First-principles data

At the rev-vdW-DF2 level, solid Ru(C4H6)(CO)3 (C4H6 has SMILES C=CC=C) (molecular crystal, space group Pnma, 4 formula units per primitive cell, hypothetical packing copied from the Fe analogue) (remark: this method missed its lab check on differences between like compounds; this functional's sublimation energies depend on the pseudopotentials) shows a vibrationless sublimation energy Δ_subE at 0 K of 72.7 kJ/mol, a solid-to-gas enthalpy change at 298 K of 67.4 kJ/mol, an E_coh (relative to isolated molecules at the in-crystal geometry) of 73.7 kJ/mol and a conformational energy change from the in-crystal to the relaxed gas-phase geometry of -1.0 kJ/mol.

According to rev-vdW-DF2, the sublimation Ga2(NHtBu)2H4(s) → Ga2(NHtBu)2H4(g) (molecular crystal, space group Pccn, 4 formula units per primitive cell) (remark: this method missed its lab check on differences between like compounds; this functional's sublimation energies depend on the pseudopotentials) has a vibrationless sublimation energy Δ_subE at 0 K of 95.3 kJ/mol, a ΔH_sub(298 K) estimated as ΔE_static − 2RT of 90.3 kJ/mol, an E_coh (relative to isolated molecules at the in-crystal geometry) of 97.3 kJ/mol and a conformational energy change from the in-crystal to the relaxed gas-phase geometry of -2.1 kJ/mol.

According to r2SCAN+rVV10//rev-vdW-DF2, solid Ni(tmeda)(acac)2 (molecular crystal, space group Pc, 2 formula units per primitive cell) (remark: the same calculation in rev-vdW-DF2 missed its lab check on differences between like compounds) has a vibrationless sublimation energy Δ_subE at 0 K of 129.1 kJ/mol and a ΔH_sub(298 K) estimated as ΔE_static − 2RT of 124.2 kJ/mol.

According to rev-vdW-DF2, solid Mo(C5Me5)(NtBu)Cl2 (molecular crystal, space group P212121, 4 formula units per primitive cell) (remark: this method missed its lab check on differences between like compounds; this functional's sublimation energies depend on the pseudopotentials) has a vibrationless sublimation energy Δ_subE at 0 K of 114.6 kJ/mol, a ΔH_sub(298 K) estimated as ΔE_static − 2RT of 109.6 kJ/mol, an E_coh (relative to isolated molecules at the in-crystal geometry) of 120.8 kJ/mol and a conformational energy change from the in-crystal to the relaxed gas-phase geometry of -6.2 kJ/mol.

At the PBE0-D4//rev-vdW-DF2 level, the sublimation 1/4 Zn4(C5H9O)4(Et)4(s) → ZnC7H14O(g) (C5H9O has SMILES [O-]C1CCCC1) (molecular crystal, space group P21, 2 formula units per primitive cell) (remark: the same calculation in rev-vdW-DF2 missed its lab check on differences between like compounds) shows a vibrationless sublimation energy Δ_subE at 0 K of 168.7 kJ/mol and a ΔH_sub(298 K) estimated as ΔE_static − 2RT of 163.7 kJ/mol.

At the rev-vdW-DF2 level, solid In(py)Br3 (molecular crystal, space group Pbca, 8 formula units per primitive cell) (remark: this method missed its lab check on differences between like compounds; the crystal's structure is less sure, from a coarse mesh; this functional's sublimation energies depend on the pseudopotentials) shows a vibrationless sublimation energy Δ_subE at 0 K of 117.2 kJ/mol, a solid-to-gas enthalpy change at 298 K of 111.8 kJ/mol, an E_coh (relative to isolated molecules at the in-crystal geometry) of 120.9 kJ/mol and a conformational energy change from the in-crystal to the relaxed gas-phase geometry of -3.7 kJ/mol.

At the rev-vdW-DF2 level, the sublimation 1/2 Al2(C8H15N2)2(Me)4(s) → AlC10H21N2(g) (C8H15N2 has SMILES CC(C)(C)N=C1CCC[N-]1) (molecular crystal, space group P21/c, 4 formula units per primitive cell) (remark: this method missed its lab check on differences between like compounds; this functional's sublimation energies depend on the pseudopotentials) shows a vibrationless sublimation energy Δ_subE at 0 K of 118.8 kJ/mol and a ΔH_sub(298 K) estimated as ΔE_static − 2RT of 113.9 kJ/mol.

At the r2SCAN+rVV10//rev-vdW-DF2 level, solid Rh(C6H10)(C5H5) (C6H10 has SMILES C=C(C)C(=C)C) (molecular crystal, space group P21/c, 4 formula units per primitive cell, hypothetical packing copied from the Co analogue) (remark: the same calculation in rev-vdW-DF2 missed its lab check on differences between like compounds) shows a vibrationless sublimation energy Δ_subE at 0 K of 94.9 kJ/mol and a ΔH_sub(298 K) estimated as ΔE_static − 2RT of 89.9 kJ/mol.